Calculated properties

1. WC-type ZrTe, tungsten incorporated on the zirconium sublattice (WZr), sublattice concentration 1/18: r²SCAN lattice parameter a 3.800 Å, lattice parameter c 3.842 Å, doped-site bond distance d_avg, averaged over the 6 nearest neighbours 2.856 Å, volumetric strain based on volume per atom -0.974 %
2. Chevrel-phase Mo₃Se₄, tellurium incorporated on the selenium sublattice (TeSe) (3-fold site), with 12.5% tellurium: r²SCAN lattice parameter a 9.847 Å, lattice parameter c 11.25 Å, doped-site bond distance d_avg, averaged over the 3 nearest neighbours 2.739 Å, volumetric strain based on volume per atom 1.804 %
3. TaTe4 (space group C2/c), Mg substituting for Ta, 1 in 6: r²SCAN lattice parameter a 9.377 Å, unit cell dimension b 9.362 Å, lattice parameter c 7.082 Å, doped-site bond distance d_avg, averaged over the 8 nearest neighbours 2.964 Å, volumetric strain based on volume per atom 2.407 %
4. ZnHgC₄N₄S₄ (space group No. 1), phosphorus incorporated on the sulfur sublattice (PS), sublattice concentration 1/8: r²SCAN lattice parameter a 4.688 Å, unit cell dimension b 8.240 Å, lattice parameter c 8.151 Å, mean nearest-neighbor distance dNN of the dopant site 1.732 Å, volumetric strain based on volume per atom 1.787 %